Simulation summary

ZrSSe on HfSe2 with the Se plane at the interface (Se-Zr-S upward), AbC BcA stacking, site letters run upward, cations lowercase and anions uppercase, layers constrained to equal in-plane lattice constants | HSE06-D3(BJ) on r2SCAN+rVV10 geometries (remark: not checked against measurements) | electrostatic potential of the top vacuum region relative to the bottom one: 53.0 mV
beta-Ga2O3 [#12], Li–S defect pair (Li(Ga)–S(O)), charge 0, on the Ga site with 4 O at 1.84 to 1.87 Å and the O site with 3 Ga at 1.84 to 1.94 Å, atom: Li with 4 O at 1.81 to 2.34 Å, 1 S at 2.52 Å and 1 Ga at 2.58 Å, part of the defect | HSE06 ΔSCF on r2SCAN geometries (remark: such values missed their lab check, which had only other elements) | Li 1s core-level shift with respect to Li_Ga in the -2 charge state: 0.92 eV
amorphous In-Ga-Zn oxide (In:Ga:Zn = 2:1:3), H atom (neighbours Ga at 1.55 Å (which has 3 O), Zn at 1.98 Å (4 O); nearest O at 2.41 and 2.62 Å) at an O vacancy with one H 2.1 Å away (charge 0; as H on metal; the missing O was bonded to 2 In, 1 Ga and 1 Zn; the metals nearest to the vacant site are In at 1.7 Å, In at 1.8 Å, Ga at 2.5 Å, Zn at 2.6 Å and Zn at 3.2 Å) | LAK on r2SCAN geometries (remark: a learned potential made the glass; this form is never the stable one in HSE06) | atomic s spin population ρ_s in the PAW sphere: 0.009 electrons
nitrogen vacancy with an added oxygen atom near the interface of Si3N4 deposited on the polar faces of Al0.25Ga0.75N, 3.9 Å into Al0.25Ga0.75N from its metal-face (0001) plane, which forms interface 1 with Si3N4 | r2SCAN (remark: one site in one model; not checked against measurements) | detachment energy of oxygen as a free atom, with the charge state staying at +1: 8.14 eV | E_b vs. free O atom (E_F = E_V of Al0.25Ga0.75N, positive when bound): 7.98 eV | O binding energy E_b (free-atom reference, positive if bound, E_F at Al0.25Ga0.75N midgap): 8.14 eV | O binding energy E_b (free-atom reference, positive if bound, E_F at the Al0.25Ga0.75N CBM): 7.38 eV
HfO2 [Pca21], Ti on Hf's site, charge -2, spin 1, about C1 symmetry, nucleus: Hf with 7 O at 2.06 to 2.23 Å, 3.38 Å from the atom with the most spin | HSE06 (remark: hardly checked against measurements for such a metal; the electron may be partly the host's own; the isotropic part lacks core polarization) | isotropic hyperfine coupling constant of ¹⁷⁷Hf: 3.44 MHz | ¹⁷⁷Hf anisotropic hyperfine parameter b (A∥ = a + 2b): -0.11 MHz
amorphous indium-gallium oxide (2:1 In:Ga), In atom (bonded to 5 O and 1 H; to 7 O without the defect; 2.44 Å from the defect) at an O vacancy holding one H (charge +1; as H on metal; the missing O was bonded to 1 In and 2 Ga; nearest metals Ga at 1.9 Å, Ga at 2.5 Å, In at 2.6 Å, In at 2.9 Å and Ga at 3.6 Å) | LAK on r2SCAN geometries (remark: such values missed their lab check, which had only other elements; a learned potential made the glass) | nuclear quadrupole interaction constant C_Q(¹¹⁵In): 246 MHz
interstitial H near the interface of Al2O3 on Ge(001), 0.0 Å into the amorphous Al2O3 from interface 2, the lower (001) face of Ge against Al2O3, bonded to 1 O at charge +1, bonded to 1 Ge at charge -1, Fermi level at the VBM of Ge, against H2 molecules | r2SCAN (remark: one site in one model; not checked against measurements) | E_f (q = +1): -0.42 eV
elementary step Ta(CH3)3Cl2(ads) + Si(ads) → Ta(CH3)3Cl(ads) + SiCl(ads) on Si-terminated TaSi2(10-12) at a precoverage of 11.8 Si nm⁻², 1.53 nm² of surface per periodic cell | harmonic transition-state theory on RPBE//rev-vdW-DF2 (remark: the surface itself rearranges; the saddle has no imaginary mode on a rigid slab; the barrier may be too low, as DFT didn't follow the whole path; DFT didn't follow the whole path; may be too fast, as any rise to the separated fragments isn't counted) | common logarithm of the rate constant of the forward reaction in s⁻¹ per site, at 200 °C and unit coverages: -4.8 | common logarithm of the rate constant of the forward reaction in s⁻¹ per site, at 300 °C and unit coverages: -1.8 | common logarithm of the rate constant of the forward reaction in s⁻¹ per site, at 400 °C and unit coverages: 0.2
amorphous gallium-zinc oxide (1:5 Ga:Zn), O atom (bonded to 1 Ga and 3 Zn; 3.04 Å from the defect) at interstitial H (charge -1; as a hydroxyl; nearest metals Ga at 2.2 Å, Ga at 2.5 Å, Zn at 2.6 Å, Zn at 2.6 Å and Zn at 2.9 Å) | r2SCAN (remark: not checked against measurements; a learned potential made the glass; it may ionize in a larger cell; metals trap two of the electrons, and in HSE06 such forms are almost never as stable as charge +1; without the cell's charged background, about 0.2 eV higher per unit of positive charge; with the core hole its sign may differ) | initial-state O 1s binding energy relative to the average for oxygen in the defect-free film: 0.61 eV | initial-state contribution to the O 1s binding energy shift, referenced to the same atom with no defect present: -0.03 eV
Ni(acac)2(g) + HI(g) → Ni(acac)I(g) + Hacac(g), Hacac: acetylacetone (enol), acac: acetylacetonate | ωB97X-D3(BJ) | interatomic distance R(Ni-I) of the newly created bond in the first product: 2.43 Å | MBO(Ni–I) for the new bond in the first product: 1.11 | Hirshfeld charge of Ni in the first product: 0.36 e | distance between the newly bonded H and O atoms in the second product: 1.01 Å | MBO of the newly formed H–O bond in product 2: 0.86
amorphous gallium-zinc oxide (1:1 Ga:Zn), O atom (neighbours Ga at 1.85 Å (which has 4 O), Ga at 1.90 Å (4 O), Ga at 1.93 Å (3 O); 3.18 Å from the defect) at an O vacancy holding one H (charge 0; as H on metal; the missing O was bonded to 1 Ga and 3 Zn; nearest metals Zn at 1.8 Å, Zn at 1.9 Å, Ga at 1.9 Å, Ga at 2.9 Å and Zn at 3.0 Å) | r2SCAN (remark: a learned potential made the glass; it may ionize in a larger cell; this form is never the stable one in HSE06) | atomic s spin population ρ_s in the PAW sphere: 0.012 electrons | p component of the local spin magnetization in the PAW sphere: 0.037 electrons
clean Rh(111), band of the antisymmetric C-H stretch of CH3 bonded to two Rh (one mode per cell) at the reacting site after the step OMe* → O* + CH3* (earlier: OMe is adsorbed alone), cell covering 1.0 square nanometres | rev-vdW-DF2 (remark: the product may have lower forms) | average bond length for the stretching mode: 1.102 Å
one adsorbed Sb atom on the bare (110) surface of RuAl, not reacted with the substrate | RPBE (remark: the same calculation in r2SCAN+rVV10 missed its lab check) | energy gain on adsorption of an isolated atom, E(slab) + E(free atom) − E(adatom/slab): 3.59 eV
ferroelectric o-phase (Pca21) Hf0.5Zr0.5O2 (111) layer between two grounded Ru (0001) contacts, 6 cation planes thick, ordered alloy, hcp Ru strained to fit the film, single domain, polarization counted from cubic fluorite, with Ga in place of all the outermost cations and 1/2 O removed for each outermost cation at its top interface, polarized away from the top interface, planes counted from the interface that the polarization points away from | r2SCAN+rVV10 (remark: not checked against measurements) | out-of-plane polar displacement of cations relative to anions in cation layer 2: 0.15 Å | out-of-plane polar displacement of cations relative to anions in cation layer 3: 0.16 Å | out-of-plane polar displacement of cations relative to anions in cation layer 4: 0.16 Å | out-of-plane polar displacement of cations relative to anions in cation layer 5: 0.16 Å | out-of-plane polar displacement of cations relative to anions in cation layer 6: 0.21 Å
theta-Al2O3 [#12], Mg dopant on an Al site, charge +1, spin 1, on the Al site with 6 O at a mean 1.93 Å, about Cs symmetry | r2SCAN on HSE06 geometries | spin population summed over all Al atoms: -0.04 electrons | spin population summed over all Mg atoms: -0.01 electrons | spin population summed over all O atoms: 2.05 electrons
the reaction MoO2Br2* → MoO2Br* + Br* on Mo(321) precovered with 6.3 Br per nm², 1.11 nm² cell | harmonic transition-state theory on optB88-vdW//rev-vdW-DF2 (remark: the same calculation in rev-vdW-DF2 missed its lab check on clean surfaces' barriers; the layer rearranges into a higher form than its reference, and a lower one may exist; the saddle has no imaginary mode on a rigid slab; may be too fast, as any rise to the separated fragments isn't counted) | log10(k_f/s⁻¹) at 200 °C: 8.5 | log10(k_f/s⁻¹) at 300 °C: 9.2 | log10(k_f/s⁻¹) at 400 °C: 9.7
polar orthorhombic Hf0.5Zr0.5O2 (space group Pca2_1) with 3.12% of the cations replaced by Mg and 6.25% by Ta, stress-free, single Zr15Hf14Ta2MgO64 special quasirandom structure, collective polarization reversal through the Pbcm intermediate with oxygen crossing the cation planes | r2SCAN+rVV10 (remark: not checked against measurements) | polarization reversal barrier: 144.3 meV per formula unit | end-point energy difference of the switching path (final minus initial) at fixed dopant arrangement: -1.3 meV per formula unit | spontaneous polarisation along c, taken as half the switched charge: 68.1 μC/cm²
C [#227], Be–Sn defect pair (Be(C)–Sn(C)), charge -1, spin 1/2, about C3v symmetry, nucleus: C with 4 C at 1.54 to 1.57 Å, 2.4 Å from the atom with the most spin, mean of 3 alike | PBEsol on HSE06 geometries | isotropic HFCC for ¹³C: 19.7 MHz | b(¹³C) (where A∥ = a + 2b): 0.72 MHz | site spin magnetisation (Voronoi-cell integration): 0.010 electrons
clean Si(001)-2×1, band of the C-H stretch of CH bonded to three Si (one mode per cell) at the reacting site after the step AsH3(g) → AsH2* + H* (at the two atoms of one dimer (bare Si and bare C)), 2.4 nm² cell | PBEsol (remark: not checked against measurements; the product may have lower forms) | infrared band strength per cell for out-of-plane polarisation: 0.2 km/mol
4H-SiC [#186], O–Si defect pair (O(C)–Si(C)), 4H polytype, charge +2, on the C site with 4 Si at 1.88 to 1.90 Å and the C site with 4 Si at 1.89 Å, atom: Si with 4 Si at 2.14 to 2.18 Å, part of the defect | HSE06 ΔSCF on r2SCAN geometries (remark: such values missed their lab check; the frozen core may make Si's shifts 10 to 20% too large) | Si 2p binding energy minus its site-averaged value in the defect-free lattice: -2.14 eV
amorphous In-Ga oxide (In:Ga = 1:5), O atom (bonded to 3 Ga at 1.81 to 1.94 Å) (the higher in coupling of 2 such), defect-free, quenched sample 3 | r2SCAN (remark: such values missed their lab check; a learned potential made the glass) | ¹⁷O quadrupole coupling constant (C_Q): 6.38 MHz | quadrupolar asymmetry parameter η_Q: 0.45
the reaction CH2* → CH* + H* on Ir(100) | RPBE//rev-vdW-DF2 | transition-state energy relative to the adsorbed reactant: 0.36 eV
the aqueous cleavage of the Si-Si bond of SiH2(OH)-SiH3 (a cluster model of silicon) by water (helped by H3PO4), 3 further explicit waters, etchant at 1 mol/L, direct path with no adduct | PBE0-D3(BJ)/SMD//B3LYP-D4 (remark: this method missed its lab check; the change with temperature is unreliable) | decadic logarithm of the Eyring–Polanyi rate per bond in s⁻¹ at 80 °C with etchant at 1 mol dm⁻³: -5.1 | decadic logarithm of the Eyring–Polanyi rate per bond in s⁻¹ at 160 °C with etchant at 1 mol dm⁻³: -3.6
amorphous In-Ga oxide (In:Ga = 1:1), O atom (bonded to 1 In and 2 Ga; 3.22 Å from the defect) at interstitial H (charge +1; as a hydroxyl; nearest metals Ga at 2.4 Å, Ga at 2.5 Å, Ga at 2.5 Å, Ga at 2.6 Å and In at 3.2 Å) | LAK on r2SCAN geometries (remark: such values missed their lab check; a learned potential made the glass) | ¹⁷O quadrupole coupling constant (C_Q): 3.25 MHz